Task: estimate the DFT-PBEsol result for BaCaMg (C2/m).
Answer: density of states within about 0.4 eV of the Fermi energy 1.241 states/eV per atom

Task: estimate the DFT-PBEsol result for a substitutional Ni impurity at the Zn site (Ni_Zn) in Ti2ZnN (P63/mmc) (site fraction 1/8).
Answer: density of states within about 0.4 eV of the Fermi energy 0.601 states/eV per atom

Task: estimate the DFT-r2SCAN result for a substitutional Al impurity at the Fe site (Al_Fe) (next to 4 Fe and 8 Pt) in Fe3Pt5 (C2/c) (site fraction 1/12).
Answer: density of states within about 0.4 eV of the Fermi energy 0.574 states/eV per atom, spin polarization near the Fermi level -44.06 %, total spin moment ms of the cell 42.85 μB and largest atomic spin magnetic moment 3.418 μB

Q: What does v2-sregTM give for a neutral O interstitial in YSc2O4 (Cmcm) (42-atom cell)?
A: The density of states within about 0.4 eV of the Fermi energy is 0.139 states/eV per atom.

Q: What does DFT-PBEsol give for Ge2Si13C (Cm)?
A: The density of states within about 0.4 eV of the Fermi energy is 0.070 states/eV per atom.

Q: What does LAK give for TaIrCu2Ni2 (Imm2)?
A: The density of states within about 0.4 eV of the Fermi energy is 0.694 states/eV per atom.

Q: What does DFT-PBEsol give for a substitutional In impurity at the Ga site (In_Ga) in Sc3GaO (P63/mmc) (site fraction 1/6)?
A: The density of states within about 0.4 eV of the Fermi energy is 0.799 states/eV per atom.

Q: What does DFT-r2SCAN give for a substitutional Hf impurity at the Sr site (Hf_Sr) (13-fold site) in Sr4In2N (I41/amd) (site fraction 1/16)?
A: The density of states within about 0.4 eV of the Fermi energy is 0.322 states/eV per atom.

Q: What does HSEsol give for W2TiSiC4 (P3m1) (remark: doubtful: the average over energy may be far from the value at the Fermi level itself, and can even change the other way)?
A: The density of states within about 0.4 eV of the Fermi energy is 0.310 states/eV per atom.

Task: estimate the MS-B86bl result for a neutral vacant Mg site (Va_Mg) (13-fold site) in Mg5Rh2Pt (Pbam) (32-site supercell).
Answer: density of states within about 0.4 eV of the Fermi energy 0.367 states/eV per atom

Task: estimate the DFT-HSE06 result for RhCo2NiAl4 (R-3m).
Answer: density of states within about 0.4 eV of the Fermi energy 0.212 states/eV per atom, spin polarization near the Fermi level 0.01 % and largest atomic spin magnetic moment 1.424 μB

Task: estimate the HSEsol result for Zr4IrPt (P4/mcc) (remark: doubtful: the average over energy may be far from the value at the Fermi level itself, and can even change the other way).
Answer: density of states within about 0.4 eV of the Fermi energy 0.883 states/eV per atom